Simulation summary

Compound, Symmetry, System, Method, Remark, Result
gas-phase dissociative ionization e⁻ + GeMe3(NH2) → GeMe3⁺ + NH2 + 2 e⁻, -, -, ωB97M-V//ωB97X-D3(BJ), not checked against measurements, minimum energy thermochemically required for the reaction at 0 K 10.02 eV
isolated neutral I–Os diatomic system, -, "energies in the center-of-mass system, collision at zero impact parameter, lowest state found", scalar-relativistic CCSD(T), not checked against measurements, r_min(E = 300 eV) 1.019 Å; r_min(E = 1000 eV) 0.761 Å; r_min(E = 3000 eV) 0.561 Å
amorphous In-Ga-Zn oxide (In:Ga:Zn = 1:3:2), -, "Ga atom (neighbours O at 1.79, 1.81, 1.88 and 1.98 Å; nearest metal Ga at 2.90 Å; 2.81 Å from the defect) at interstitial H (charge +1; as a hydroxyl; nearest metals Zn at 2.4 Å, Zn at 2.5 Å, In at 2.6 Å, Ga at 2.6 Å and In at 2.7 Å)", LAK on r²SCAN geometries, such values missed their lab check; a learned potential made the glass, nuclear quadrupole coupling constant C_Q of ⁷¹Ga 28.2 MHz; electric-field-gradient (EFG) asymmetry η 0.26
quartz (silicon(IV) oxide), P3_221, "point defect B_Si, charge 0, spin 1/2, about C1 symmetry, nucleus: Si with 4 O at 1.61 Å, 4.14 Å from the atom with the most spin", DD-PBE0 on HSE06 geometries, the isotropic part lacks core polarization, ²⁹Si isotropic hyperfine coupling constant -0.72 MHz; axial spin-dipolar term b of the ²⁹Si A-tensor (A∥ = a_iso + 2b) -0.32 MHz
gas-phase dissociative electron attachment e⁻ + Hf(SiH3)(OMe)3 → Hf(SiH3)(OMe)2⁻ + OCH3, -, -, PBE0-D3(BJ)//ωB97X-D3(BJ), not checked against measurements, minimum energy thermochemically required for the reaction at 0 K 4.74 eV
elemental silicon, Fd-3m, "cleavage along the (311) plane, cleaved between atomic layers spaced 0.41 Å apart", r²SCAN, -, cleavage stress σ at an opening of 0.15 Å (unrelaxed) 12.5 GPa; cleavage stress σ at an opening of 0.3 Å (unrelaxed) 20.6 GPa; cleavage stress σ at an opening of 0.45 Å (unrelaxed) 25.6 GPa; cleavage stress σ at an opening of 0.6 Å (unrelaxed) 28.3 GPa; cleavage stress σ at an opening of 0.8 Å (unrelaxed) 29.3 GPa; cleavage stress σ at an opening of 1.05 Å (unrelaxed) 27.8 GPa
gas-phase reaction Mo(CF3)F5 → MoF5 + CF3, -, -, ωB97M(2)//PBE0-D3(BJ), -, bond dissociation enthalpy at 298 K 91.0 kJ/mol
Sc in place of Al paired with O in place of N at the 180° domain wall on (11-20) in wurtzite AlN, -, "the armchair inversion boundary, charge +1, defect at (0.333, 0.667, 0) and (-0.333, 0.333, 0) of the non-polar parent's cell, one defect per 107 Å² of wall", HSE06 on r²SCAN+rVV10 geometries, "not checked against measurements; uncorrected for its images' field, which can attract the wall", domain-wall binding energy of the defect (positive = bound) 0.156 eV; magnitude of the energy change of the defect from one domain to the other 0.000 eV
aqueous [Ti(NO3)(OH)(H2O)4]²⁺, -, "pentagonal bipyramidal, singlet, ligand bound by 2 O; ligand, in any protonation state: nitrate", B3LYP-D4/C-PCM with no outer waters, -, O-H bond distance (most positive H) 0.974 Å; ZPE 339.1 kJ/mol; coordination number of the Ti center 7
gaseous LuMe3⁻, -, "doublet, anion of: trimethyllutetium", ωB97X-D3(BJ), -, ZPE correction 2.685 eV
amorphous ternary oxide containing indium and gallium in a mole ratio of 2 to 1, -, "O atom (bonded to 3 In and 1 Ga at 2.05 to 2.24 Å), defect-free, melt-quenched sample 1", r²SCAN, such values missed their lab check; a learned potential made the glass, C_Q(¹⁷O) -2.01 MHz; electric-field-gradient (EFG) asymmetry η 0.66
N2H4 coadsorbed with acac on Rh(111) (acac preadsorbed at 1.3 nm⁻²), -, "1.57 nm² cell, acac: acetylacetonate", RPBE//rev-vdW-DF2, the same calculation in rev-vdW-DF2 missed its lab check on clean surfaces; the clean surface's cell may differ in width, ΔE_ads relative to the clean surface (positive = weaker adsorption) -0.16 eV
SiN adsorbed on Al-terminated θ-CuAl2(001), -, -, optB88-vdW//rev-vdW-DF2, the same calculation in rev-vdW-DF2 missed its lab check, "ΔE_form with NH3, SiH4 and H2 gases as the energy reference -0.34 eV"
Si2N• dangling-bond center near the nitrided SiO2/Si(110) interface, -, "0.3 Å into the amorphous SiO2 from interface 2, total charge +1, reaction: N-H + H in a bond of the channel → bare N + H2", r²SCAN, one path at one site in one model; not checked against measurements, reaction energy ΔEr (EFS − EIS) 0.40 eV
"wz-AlN with Y on 16.7% of all cation sites, added plane by plane to adjacent (0001) layers", -, "σ = 0, Al40Y8N48 supercell, monodomain", r²SCAN, not checked against measurements, elastic stiffness C11 316 GPa; elastic stiffness C12 118 GPa; elastic stiffness C13 112 GPa; elastic stiffness C33 310 GPa; elastic stiffness C44 52 GPa
the product complex of the gas-phase reaction Si(CH3)3(NHSi(CH3)3) + Si(O)(OSiH3)3 → Si(CH2)(CH3)2(NHSi(CH3)3) + Si(OH)(OSiH3)3, -, "doublet; second reactant: a molecular model of a non-bridging oxygen, which is an Si-O radical; surface modeled: silica", PBE0-D3(BJ)//ωB97X-D3(BJ), not checked against measurements, "H_rel (298 K, separated reactants as zero) -131.7 kJ/mol"